First-principles data

Compound & Symmetry & Case & Functional & Remark & Result \\
\hline
CdTe:P (F-43m, N_P = 2.3×10²⁰ cm⁻³, 1.56% of Te sites) & - & periodic array of neutral dopants, at the undoped r2SCAN+rVV10 lattice, no spin-orbit coupling & DFT (r2SCAN) & the same calculation in HSE06 missed its lab check & rigid-band blue shift of the absorption edge of the undoped host at the same hole density 0.161 eV; rigid-band m*_opt of the dopant-free host at matched hole concentration 0.599 mₑ; unscreened intraband plasma energy ħω_p of the dopant-free host with the Fermi level rigidly shifted to the same hole density 0.721 eV \\
In-Ga-Zn oxide (amorphous, 1:4:1 metal atomic ratio) & - & O atom (bonded to 2 In and 1 Ga; 3.60 Å from the defect) at interstitial H (charge -1; as a hydroxyl; nearest metals Ga at 2.4 Å, Ga at 2.5 Å, In at 2.5 Å, Ga at 3.3 Å and Ga at 3.5 Å) & HSE06 on r²SCAN geometries & such values missed their lab check; a learned potential made the glass; the structure isn't a minimum in HSE06; metals trap two of the electrons, and in HSE06 such forms are almost never as stable as charge +1; includes a lasting rearrangement of the glass & NQCC C_Q for ¹⁷O 5.52 MHz \\
cleavage of WCl₆* into WCl₅* + Cl* on a tetragonal WSi₂(112) slab terminated by Si and pre-covered by 3.2 N(CH₃)₂ per nm² & - & 1.24 nm² cell & r²SCAN+rVV10//rev-vdW-DF2 & the same calculation in rev-vdW-DF2 missed its lab check on clean surfaces' barriers & transition-state energy relative to that on the clean surface, both referenced to the gas phase 0.22 eV \\
zinc-blende gallium(III) arsenide & - & complex of a Si substitutional on As and an As vacancy defect, charge -1, spin 1/2, about C1 symmetry, nucleus: Ga with 3 As at 2.51 to 2.65 Å and 1 Ga at 2.90 Å, 3.57 Å from the atom with the most spin & DD-PBE0 on HSE06 geometries & this charge is never the stable one; the isotropic part lacks core polarization & Fermi contact term for ⁶⁹Ga 242 MHz; ⁶⁹Ga anisotropic hyperfine parameter b (A∥ = a + 2b) 7.41 MHz \\
amorphous In-Zn mixed oxide with a molar In-to-Zn ratio of 1:5 & - & Zn atom (bonded to 4 O; 2.55 Å from the defect) at interstitial H (charge +1; as a hydroxyl; nearest metals Zn at 2.4 Å, Zn at 2.5 Å, Zn at 2.5 Å, Zn at 2.6 Å and In at 2.7 Å) & DFT (r2SCAN) & such values missed their lab check; a learned potential made the glass & nuclear quadrupole coupling constant C_Q of ⁶⁷Zn -15.3 MHz; asymmetry parameter η of the electric field gradient tensor 0.37 \\
polar orthorhombic (Pca21) HfO2 with Y on 12.5% of the cation sites, Ge on 6.25% of the cation sites and compensating vacancies on 3.12% of the O sites & - & stress-free, one quasi-random Hf26Y4Ge2O62 cell, single domain, axis 1 the long one and 3 along the polarization as counted from fluorite & DFT (r2SCAN) & not checked against measurements & d31 -2.5 pm/V; d32 -1.3 pm/V; d15 0.8 pm/V; d24 11.3 pm/V \\
hydroxylated monoclinic HfO2(-111), with 2.3 terminal OH and 2.3 bridging OH per nm² & - & band of the torsion of OH bonded to Hf (mixed with the motion of the slab's own bonds; one mode per cell) at the reacting site before the step O-H* + SiCl4 → O-SiCl3* + HCl, 1.3 nm² cell & DFT-PBEsol & not checked against measurements; less sure, as it couples to atoms that were held & absolute IR intensity A per cell (E-field perpendicular to the surface) 29 km/mol \\
alpha-tellurium dioxide & - & interstitial Cr atom & DFT (r2SCAN) & this charge state isn't settled & nearest-neighbour distance d_NN of Cr (neighbour: O), charge +4 1.71 angstrom; nearest-neighbour distance d_NN of Cr (neighbour: O), charge +3 1.89 angstrom; nearest-neighbour distance d_NN of Cr (neighbour: O), charge +2 1.94 angstrom; nearest-neighbour distance d_NN of Cr (neighbour: O), charge -1 1.88 angstrom; nearest-neighbour distance d_NN of Cr (neighbour: O), charge -2 1.91 angstrom \\
monoclinic gallia & - & complex of a Ca substitutional on Ga and a Si substitutional on Ga, charge 0, at a 6-fold site of Ga and a 4-fold site of Ga, C1 symmetry, local vibrational mode: the 2nd highest of 4 & DFT (r2SCAN) & its lab check passed, but had no case like this & Δω_harm (²⁸Si→³⁰Si at defect Si) -10.5 cm-1; harmonic wavenumber shift Δν for ¹⁸O-for-¹⁶O substitution at one oxygen atom 1.65 Å from the defect's silicon -15.9 cm-1 \\
dimerized (100) surface of Si₀.₅Ge₀.₅ with (2×1) periodicity and one hydrogen atom adsorbed on each dimer atom & - & S atom (bonded to Si and Ge of the surface) of adsorbed atomic S, coverage 0.82 per nm² & r²SCAN ΔSCF on r²SCAN+rVV10 geometries & not checked against measurements; one random arrangement of the alloy; a bond of the surface opens & S 2p3/2 chemical shift referenced to the sulfur atom bonded to 2 H in the free H₂S molecule -3.89 eV; S 2p3/2 binding-energy shift excluding final-state relaxation, relative to S coordinated to 2 H in gaseous H₂S -0.29 eV; final-state component ΔE_final of the S 2p3/2 shift from S bonded to 2 H in H₂S gas -3.60 eV \\
iridium (Ir) & Fm-3m & random substitution of iridium by zinc, 2.9 per 100 lattice sites & LDA on PBEsol geometries & - & density of states at the Fermi level 0.88 states/(eV atom) \\
single Nb adatom at a close-packed step on vicinal W(110) & - & - & DFT-PBEsol & the same calculation in r2SCAN+rVV10 missed its lab check on barriers & terrace migration energy for hopping, upper terrace 0.689 eV; hop barrier for an adatom attached at the step's foot, moving along the step 0.710 eV; barrier for adatom descent by rolling over the step edge, from the upper-edge site 1.940 eV; Ehrlich–Schwoebel barrier for hopping (step-descent saddle energy minus terrace saddle energy) 1.715 eV; interlayer diffusion barrier by the exchange (push-out) mechanism, from the upper step edge 1.319 eV; ES barrier for descent by exchange, E_saddle(step) − E_saddle(terrace) 1.094 eV \\
hydroxylated (001) face of anatase-phase TiO₂ bearing 4.7 terminal OH groups per square nanometer & - & Ti atom (in HI2OTi; bonded to O and 2 I, and to 2 O of the surface) of the adsorbed product of the step O-TiI3* + H2O → O-TiI2(OH)* + HI (earlier: TiI4 binds at O-H and loses I as HI), coverage 0.78 per nm² & HSE06 ΔSCF on r²SCAN+rVV10 geometries & its lab check passed, but had no case like this; the real surface's full reconstruction is left out; its calibration, in a metal, may not carry over; the product may have lower forms; less sure for a transition metal in a compound & Ti 2p3/2 BE (vs. E_vac of the adsorbate-free surface, one-point calibration to experiment) 462.79 eV \\
rhombohedral perovskite lanthanum aluminum oxide & - & interstitial C atom, in the lowest form on its migration path & DFT-PBEsol & rough, as the host's stress is far from linear; a rival form or path lies close; not checked against measurements & V_rel (q = -2, E_F = VBM) 18.2 Å³; relaxation volume (charge state -2, electron reservoir at the CBM) 20.6 Å³ \\
aluminum (Al) & Fm-3m & bound vacancy–bromine pair & r²SCAN+rVV10 on rescaled r²SCAN geometries & not checked against measurements; the small cell strains the interstitial, raising its energy & log10 of the vacancy-to-host-atom ratio at which half of the bromine is trapped at 100 °C -48.4; log10 of the vacancy-to-host-atom ratio at which half of the bromine is trapped at 400 °C -27.2; log10 of the vacancy-to-host-atom ratio at which half of the bromine is trapped at 800 °C -17.3 \\
clean Ge(100)-p(2×2) with buckled dimers & - & Cl atom (bonded to Si; Cl-Si 2.04 Å; one of 4 alike) of intact adsorbed Si2Cl6, coverage 0.78 per nm² & r²SCAN ΔSCF on r²SCAN+rVV10 geometries & not checked against measurements; at best metastable, as a reacted form is lower & ΔBE(Cl 2p3/2) vs. Cl bonded to Si in Si₂Cl₆(g) -2.17 eV; Cl 2p3/2 binding-energy shift excluding final-state relaxation, relative to Cl bound to Si in gaseous Si₂Cl₆ -0.59 eV; Cl 2p3/2 core-level shift minus its initial-state part, relative to Cl bonded to Si in gas-phase Si₂Cl₆ -1.58 eV \\
amorphous In-Zn mixed oxide with a molar In-to-Zn ratio of 1:3 & - & Zn atom (bonded to 4 O; 2.50 Å from the defect) at an O vacancy (charge +2; the missing O was bonded to 1 In and 2 Zn; nearest metals Zn at 2.2 Å, In at 2.2 Å, Zn at 2.2 Å, Zn at 2.5 Å and Zn at 2.8 Å) & DFT (r2SCAN) & not checked against measurements; a learned potential made the glass; without the cell's charged background, about 0.2 eV higher per unit of positive charge; with the core hole its sign may differ & initial-state Zn 1s binding energy relative to the average for zinc in the defect-free film 0.04 eV; ΔE_B(Zn 1s, initial state) with respect to the same site in the defect-free cell 0.21 eV \\
tetragonal SrTiO₃(001), SrO-ended, hydroxylated and restructured, bearing OH bridged between two Sr as well as lattice OH, with 0.8 HCl nm⁻² adsorbed & - & 1.21 nm² cell & HSE06//r²SCAN+rVV10 & a rebuilt layer, which a real surface needn't reach & vacuum level shift relative to the unmodified surface, referenced to the electrostatic potential deep in the slab 0.53 eV \\
the aqueous cleavage of the Zr-O bond of Zr(OSiH3)2(OH)-OSiH3 (a cluster model of a silicate of Zr) by H3PO4 & - & 3 further explicit waters, etchant at 1 mol/L, a path on which the metal first binds the new group & ωB97M-V/SMD//B3LYP-D4 & this method missed its lab check; the metal has fewer neighbors than in many solids, so may react far more easily than its film; the metal may hold too few waters; ωB97M-V's barriers on metals are below measured ones; forms with a further bridge, which can be much lower, were left out & free energy of activation ΔG_act (25 °C, max. rise from reactants or any prior minimum) 52.1 kJ mol⁻¹; lg(k/s⁻¹) per bond from Eyring theory at 25 °C and c(etchant) = 1 mol/L 3.7 \\
surface reaction Me-amd(ads) + H₂O₂(ads) → HMe-amd(ads) + OOH(ads) on Co(0001) & - & HMe-amd: N,N'-dimethylacetamidine, Me-amd: N,N'-dimethylacetamidinate & harmonic transition-state theory on RPBE//rev-vdW-DF2 & a reactant or product has no intact minimum & log₁₀(k_1/s⁻¹), forward step, per site with θ = 1 for each adsorbed reactant, T = 200 °C 7.8; log₁₀(k_1/s⁻¹), forward step, per site with θ = 1 for each adsorbed reactant, T = 300 °C 8.4; log₁₀(k_1/s⁻¹), forward step, per site with θ = 1 for each adsorbed reactant, T = 400 °C 8.9 \\
H₃O⁺-assisted hydrolysis of Si(OH)₃–CH₃ (a cluster mimicking low-k organosilica) at the Si–C bond in water & - & 6 further explicit waters, etchant at 1 mol/L, an alternative to the lowest path found, direct path with no adduct & r²SCAN-D4/SMD//B3LYP-D4 & this method missed its lab check; probably too high, as the hydronium must stay beside the bond & free energy of activation ΔG_act (25 °C, max. rise from reactants or any prior minimum) 163.3 kJ mol⁻¹ \\
interstitial C near the interface of SiO2 on 4H-SiC(11-20) & - & 4.6 Å into the amorphous SiO2 from interface 2, bonded to 1 O + 1 Si at charge +2, bonded to 1 O + 2 Si at charge -2 & HISS & one site in one model; includes a wider rearrangement of the stack; its rebonding leaves an atom further out short of a bond; not converged with the cell's size; the same calculation in HSE06 missed its lab check & trap energy E_T − E_V for the +2/0 transition, with E_V of 4H-SiC 1.29 eV \\
a Si vacancy near the interface of Si2N2O on Si(001) & - & 2.1 Å into the Si from interface 2, at a site bonded to 4 Si & TASK & one site in one model; one charge is only metastable; the same calculation in HSE06 missed its lab check & (+2/+1) charge transition level above the Si VBM -0.48 eV; (+1/0) charge transition level above the Si VBM -0.13 eV; (0/-1) charge transition level above the Si VBM 1.03 eV \\
In₀.₅Ga₀.₅As(110) with an overlayer of Al₂O₃ & - & Al atom (bonded to 1 F at 1.79 Å, 3 O at 1.83 to 1.90 Å and 1 As at 2.51 Å; bonded to the added F; 1.6 Å into the amorphous Al2O3 from the interface) at an As dangling bond (backed by two Ga and one In) with added F (charge -2; 0.7 Å into the amorphous Al2O3 from the interface) in a stack & PBEsol ΔSCF on HSE06 geometries & atoms' shifts narrowly missed their lab check; one small model of the interface; the alloy is an ordered stand-in; the passivant doesn't stay bonded at the defect; the defect has rebonded away from its first site; the frozen core made Al's shifts 12% off in test molecules & core-level shift (CLS) of Al 2p from its mean binding energy inside the pristine (defect-free) amorphous Al₂O₃ -1.34 eV; Al 2p core-level shift in the initial-state approximation, relative to the average for atoms inside the amorphous Al₂O₃ in the absence of the defect -0.76 eV; Al 2p binding energy shift arising from final-state effects, relative to the average line inside the amorphous Al₂O₃ in the absence of the defect -0.58 eV \\